Formula	Symmetry	Theory	Remark	Formation energy per atom [eV/atom]
orthorhombic Hf2ZrTiSi8	C222, No. 21	PBEsol	-	-0.63
hexagonal Rh3Cu	P-6m2, No. 187	HSE06	doubtful: it includes the strain energy of another functional's geometry	0.09
KRb3Cu2Au2Cl4Br8	P-4m2	MACE-MPA-0+D3(BJ) (machine-learned potential)	-	-1.16
orthorhombic Pt5Ag3	Cmmm, No. 65	LDA	doubtful: it includes the strain energy of another functional's geometry	0.07